Calculated properties

According to r²SCAN, bcc Mo(100) after random deposition of 8.2 F atoms/nm² and subsequent annealing (mean value from 2 model surfaces, 159 Å² per periodic surface cell) (remark: the bare face reconstructs in this cell) has a mean Mo–F bond distance across the interface between added atoms and substrate of 2.10 Å.